r2SCAN run on YNiGe2 [Cmcm] finished: theoretical density = 6.91 g/cm3, cohesive energy of the solid = 4.88 eV per atom, DOS at the Fermi level = 0.396 per eV per atom
DFT (HSE06) run on MnF2 [Fm-3m], start: HSE06 finished: Eg (HSE06 starting point for G₀W₀) = 5.24 eV
r2SCAN run on NaCN [Imm2] finished: theoretical density = 1.71 g/cm3, formation energy with respect to competing phases = 196 meV per atom, cohesive energy of the solid = 4.78 eV per atom; vs experimental value: NaCN (Fm-3m): density = 1.546 g/cm³
r2SCAN run on CrMnP [P-62m] finished: formation energy per atom = -0.49 eV per atom
r2SCAN run on Na2TiPoO6 [R-3] finished: formation energy per atom = -1.87 eV per atom
r2SCAN run on EuCd2As2 [P-3m1] finished: modulus of elasticity in shear = 31.9 GPa, E = 80 GPa
HSE06 run on CaVHO2 [I4/mcm] finished: net magnetization = 0.00 μB per atom
r2SCAN+rVV10 run on Cs4MoO4(O2) [C2] finished: net magnetization = 0.00 μB per atom